formula & space group & system & method & remark & density of states within about 0.4 eV of the Fermi level [states/eV per atom] \\
\hline
intermetallic SrMg$_{2}$Au$_{4}$Al & R$\bar{3}$m & $\mathrm{Al_{Au}}^{0}$ center (13-fold site), cell size N$_{atoms}$ = 32 & HSE06 hybrid DFT & - & 0.310 \\
yttrium palladium silicide (Y$_{3}$Pd$_{2}$Si$_{3}$) & P2$_{1}$/m & - & SOGGA11 & - & 0.405 \\
WMo9Ge6 & C2 & - & HSE06 hybrid DFT & - & 0.487 \\
intermetallic Pt$_{2}$Pd & I4/mmm & - & DFT-LDA & - & 1.599 \\
lanthanum platinum copper silicide (La$_{2}$Pt$_{4}$CuSi$_{3}$) & C222 & - & r2SCAN meta-GGA & doubtful & 0.489 \\
Sn3Si4C3 & P1 & - & r2SCAN meta-GGA & - & 0.181 \\
hafnium nickel germanide (Hf$_{4}$NiGe) & I422 & $\mathrm{Hf_{Ni}}^{0}$ center, cell size N$_{atoms}$ = 24 & HSE06 hybrid DFT & - & 0.750 \\
α-yttrium dicarbide & - & $\mathrm{Cl_{C}}$ center, 1 out of 16 & DFT (PBEsol) & - & 0.255 \\